Computed values

α-cristobalite SiO₂(101) surface with 4.9 single silanol groups per nm², C atom (in C10H10LaO3; bonded to H, O and 2 C; one of 2 alike) of the adsorbed product of the step O-La(C5H5)2* + O3 → O-La(C5H5)(C5H5O3)* (earlier: LaCp3 binds at O-H and loses Cp as CpH), coverage 0.61 per nm²
functional: r2SCAN+rVV10
remark: the product may have lower forms
internuclear distance of the carbon-hydrogen bond: 1.09 Å
internuclear distance of the carbon-oxygen bond: 1.45 Å
shortest C–C bond: 1.49 Å
d_max(C–C): 1.57 Å
vertical distance above the highest heavy atom of the adsorbate-free surface: 1.3 Å

amorphous HfO₂ bearing 6.7 fluorine atoms per square nanometer, C atom (bonded to H and 2 C) of intact adsorbed hexafluoroacetylacetone (enol), coverage 0.84 per nm²
functional: r2SCAN+rVV10
remark: one small patch, and a learned potential made the glass; the surface is metastable, as it has a lower form; a bond of the surface opens
internuclear distance of the carbon-hydrogen bond: 1.08 Å
shortest C–C bond: 1.33 Å
d_max(C–C): 1.51 Å
vertical distance above the highest heavy atom of the adsorbate-free surface: -0.9 Å